Relaxed structures from a DFT study of these cases:
- an N dangling bond (backed by two Si) with added H near the interface of Si3N4 on the polar faces of GaN
- an N dangling bond (backed by two Si) near the interface of Si3N4 on the polar faces of GaN

They can include metastable forms and reference structures, such as a clean host or a free molecule. Learned potentials proposed many of the starting structures, and made any amorphous part.

A periodic cell (Ga75H21N146Si50, charge +2), relaxed in r2SCAN:
292
Lattice="11.4786 0 0 -0.4415 11.4701 0 -0.2932 -0.2245 23.9293" pbc="T T T"
H 7.218 10.316 0.046
N 0.042 6.601 0.549
N 10.068 1.199 0.649
N 9.191 4.402 0.68
N 1.655 0.412 0.828
N 6.978 1.975 0.828
N 3.822 2.696 0.823
N 0.752 3.509 0.817
N 6.12 4.969 0.763
N 3.044 5.759 0.841
N 2.154 8.848 0.841
N 10.512 9.625 0.826
N 4.303 11.084 0.79
N 8.297 7.349 0.922
N 5.246 8.064 0.894
N 7.392 10.393 1.036
Ga 0.413 1.658 1.435
Ga 8.651 2.554 1.419
Ga 5.663 3.17 1.433
Ga 10.967 4.848 1.428
Ga 4.732 6.251 1.425
Ga 1.79 7.018 1.39
Ga 10.131 7.815 1.375
Ga 0.827 10.164 1.414
Ga 6.52 0.278 1.489
Ga 3.349 0.883 1.461
Ga 2.575 4.074 1.466
Ga 7.833 5.563 1.468
Ga 3.905 9.327 1.506
Ga 9.19 10.898 1.451
Ga 6.974 8.596 1.572
N 10.963 4.813 3.339
N 10.099 7.828 3.322
N 6.522 0.193 3.425
N 3.456 0.936 3.401
N 0.343 1.725 3.373
N 8.776 2.509 3.351
N 5.635 3.252 3.38
N 2.556 3.989 3.399
N 7.866 5.539 3.379
N 4.802 6.304 3.383
N 1.688 7.077 3.357
N 3.9 9.356 3.417
N 0.802 10.112 3.374
N 9.201 10.916 3.373
N 6.99 8.6 3.468
Ga 1.675 0.431 4.024
Ga 10.081 1.224 4.044
Ga 6.978 1.989 4.015
Ga 3.882 2.723 4.042
Ga 0.798 3.5 4.025
Ga 9.207 4.282 4.024
Ga 6.09 5.023 4.034
Ga 3.016 5.792 3.999
Ga -0.055 6.586 4.029
Ga 8.34 7.326 4.032
Ga 2.115 8.85 4.037
Ga 10.529 9.622 4.018
Ga 5.216 8.07 4.069
Ga 7.427 10.409 4.052
Ga 4.327 11.148 4.071
N 1.68 0.447 5.978
N 10.085 1.217 5.985
N 6.994 1.981 5.96
N 3.891 2.734 5.982
N 0.802 3.501 5.966
N 9.21 4.274 5.955
N 6.109 5.026 5.966
N 3.015 5.793 5.951
N -0.072 6.572 5.966
N 8.337 7.337 5.963
N 5.219 8.086 5.994
N 2.123 8.867 5.976
N 10.525 9.635 5.959
N 7.441 10.405 5.984
N 4.332 11.153 6.005
Ga 6.546 0.199 6.622
Ga 3.439 0.959 6.639
Ga 0.376 1.724 6.647
Ga 8.754 2.49 6.608
Ga 5.659 3.241 6.609
Ga 2.57 4.015 6.615
Ga 10.978 4.783 6.611
Ga 7.875 5.55 6.58
Ga 4.777 6.292 6.609
Ga 1.707 7.075 6.601
Ga 10.097 7.864 6.617
Ga 6.995 8.612 6.593
Ga 3.889 9.362 6.62
Ga 0.806 10.141 6.643
Ga 9.208 10.899 6.631
N 7.876 5.563 8.508
N 4.785 6.284 8.549
N 1.714 7.08 8.535
N 6.995 8.618 8.526
N 6.541 0.188 8.572
N 3.442 0.964 8.586
N 0.388 1.723 8.61
N 8.754 2.494 8.55
N 5.661 3.234 8.551
N 2.574 4.013 8.565
N 10.991 4.786 8.553
N 10.107 7.897 8.558
N 3.892 9.351 8.552
N 0.817 10.146 8.606
N 9.212 10.904 8.58
Ga 9.202 4.3 9.133
Ga -0.055 6.597 9.145
Ga 8.333 7.35 9.131
Ga 5.233 8.077 9.144
Ga 10.083 1.223 9.201
Ga 6.987 1.975 9.193
Ga 3.894 2.747 9.224
Ga 6.125 5.015 9.161
Ga 3.012 5.795 9.199
Ga 2.136 8.849 9.219
Ga 7.441 10.389 9.19
Ga 4.312 11.135 9.179
Ga 1.706 0.441 9.296
Ga 0.831 3.51 9.251
Ga 10.543 9.673 9.288
N 8.348 7.376 11.044
N 10.064 1.243 11.137
N 9.198 4.343 11.052
N 6.144 4.985 11.106
N 3.009 5.798 11.141
N -0.058 6.633 11.062
N 5.252 8.046 11.077
N 4.273 11.089 11.113
N 6.99 1.955 11.156
N 3.897 2.756 11.177
N 0.828 3.527 11.244
N 2.154 8.82 11.168
N 7.433 10.388 11.15
N 1.724 0.434 11.287
N 10.558 9.741 11.316
Ga 10.959 4.865 11.647
Ga 6.48 0.146 11.699
Ga 8.769 2.565 11.683
Ga 7.871 5.622 11.712
Ga 4.801 6.252 11.694
Ga 10.096 7.898 11.73
Ga 7.002 8.587 11.703
Ga 3.935 9.277 11.743
Ga 5.673 3.221 11.768
Ga 1.68 7.044 11.805
Ga 3.504 0.966 11.857
Ga 0.346 1.715 11.854
Ga 2.605 4.053 11.916
Ga 9.126 10.998 11.856
Ga 0.938 10.094 11.977
H 0.174 1.552 13.394
N 6.094 -0.046 13.525
H 3.875 1.16 13.455
N 8.922 2.96 13.533
N 10.795 5.194 13.585
N 8.083 5.777 13.632
N 5.026 6.1 13.588
N 10.008 7.817 13.632
N 6.996 8.286 13.6
N 1.414 7.107 13.736
N 4.081 8.659 13.739
N 5.586 3.14 13.85
N 2.959 4.279 13.79
N 9.011 -0.009 13.903
N 1.638 9.793 13.897
H -0.007 4.535 13.991
H 6.559 3.38 14.075
Si 9.146 4.57 14.072
Si 8.41 7.414 14.137
H 4.278 9.605 14.105
Si -0.208 6.828 14.248
Si 5.51 7.601 14.185
Si 4.57 4.649 14.334
H 0.45 2.702 14.413
H 9.324 10.964 14.429
Si 5.569 1.311 14.507
Si 2.411 8.31 14.453
Si 6.952 11.162 14.592
Si 8.809 1.71 14.671
N 7.234 1.361 15.239
N 0.569 3.39 15.165
Si 0.96 10.596 15.155
Si 2.192 3.909 15.255
N 1.579 0.804 15.402
N 10.72 10.642 15.511
N 9.206 4.328 15.746
N 10.097 1.838 15.841
N 3.391 2.754 15.841
N 4.651 0.449 15.869
N 5.695 7.637 15.906
N 8.474 7.84 15.859
N 6.585 10.162 15.912
N -0.371 6.783 16.009
Si -0.065 0.82 16.087
N 4.73 4.854 16.07
Si 3.047 1.181 16.225
Si 10.612 3.454 16.156
N 2.812 8.03 16.164
H 9.041 5.128 16.338
N 1.975 5.252 16.395
Si 7.038 8.579 16.418
N 1.294 10.031 16.826
Si 4.577 3.36 16.945
Si 9.824 7.58 16.868
Si 4.382 7.931 16.898
Si 5.251 10.866 16.871
H 6.465 2.083 17.023
Si 0.529 5.757 17.136
Si -0.365 10.217 17.137
Si 3.472 5.4 17.186
N 4.233 9.582 17.533
N 11.092 4.208 17.602
Si 2.502 9.177 17.552
N 5.742 2.392 17.683
N -0.123 0.341 17.799
N 2.611 1.337 17.877
H 6.869 6.058 17.879
N 10.313 8.968 17.869
N 6.81 0.126 18.115
N 9.459 6.49 18.133
N 4.07 6.705 18.11
N 7.084 8.768 18.14
N 3.542 4.011 18.191
H 2.058 0.595 18.272
N 0.672 6.79 18.563
Si 8 6.005 18.819
Si 7.32 10.382 18.812
Si 2.743 2.709 18.881
Si 10.129 3.927 19.042
Si 5.924 1.308 19.099
Si 10.428 0.68 19.176
N 9.788 2.243 19.256
N 8.93 10.76 19.323
N 8.428 4.445 19.373
Si 10.654 6.582 19.374
N 2.052 8.894 19.371
Si 10.007 9.408 19.508
H 8.822 2.192 19.568
Si 6.566 8.132 19.71
Si 4.32 6.274 19.814
Si 1.65 7.266 19.946
N 5.107 -0.104 19.995
N 3.968 2.259 20.011
N 1.391 2.991 19.958
N 11.014 5.025 20.056
N 5.49 4.904 20.156
N 2.609 5.859 20.297
N 7.608 6.908 20.264
N 4.96 7.916 20.274
N 10.031 7.932 20.332
N 6.721 9.759 20.326
N 2.352 0.293 20.436
N 6.504 2.467 20.361
Si 7.156 4.072 20.436
Si 1.184 4.63 20.613
Si 1.889 10.092 20.624
N -0.137 0.425 20.686
Si 4.961 3.367 20.737
N -0.223 10.408 20.674
Si 3.94 0.75 20.788
Si 4.861 9.711 20.82
Si 1.27 1.504 20.943
Si 8.787 7.426 21.474
H 0.092 8.126 21.512
H 7.736 0.907 21.595
N 0.75 7.358 21.585
H -0.61 10.087 21.567
N 3.208 9.819 21.735
Si 7.287 10.071 21.951
N 8.384 0.303 22.128
N 7.368 4.319 22.18
N 0.77 4.743 22.319
N 9.597 6.024 22.331
N 8.318 8.797 22.344
N 4.514 3.617 22.378
N 5.582 10.105 22.431
N 4.156 0.927 22.469
N 1.675 2.189 22.487
N 10.094 2.903 22.529
H 5.473 6.107 22.555
Si -0.116 6.187 22.681
Si 8.957 4.411 22.845
Si 9.47 1.328 22.94
Si 3.449 2.369 23.04
Si 0.399 3.245 23.029
Si 5.771 4.717 22.951
Si 4.105 10.809 22.988
H 1.923 8.617 23.75
H 10.083 9.388 23.741
H 7.95 7.268 23.842
H 4.986 7.89 23.803
